DFT results

Formula & Space group & System & Method & Electronic DOS in a window of about ±0.2 eV centered on the Fermi energy [states/eV per atom] \\
\hline
Mg2La3Pt2AuIn & Amm2 & (010) surface, 19.7 Å film & r2SCAN+SOC & 0.734 \\